First-principles data

Task: estimate the vdW-DF3-opt1 result for ZrGe$_{2}$S$_{5}$Te (space group Cm, No. 8) (remark: doubtful).
Answer: conduction-band effective mass 0.40 m_0

Q: What does rVV10 give for BeZnIBr3 (space group P1)?
A: The conduction-band effective mass is 0.38 m_0.

Q: What does r2SCAN give for nickel diarsenide (space group C2/c, No. 15) (remark: doubtful)?
A: The conduction-band effective mass is 0.63 m_0.

Task: estimate the WC result for ZnIn$_{4}$P$_{4}$Se (space group R3m, No. 160).
Answer: conduction-band effective mass 0.06 m_0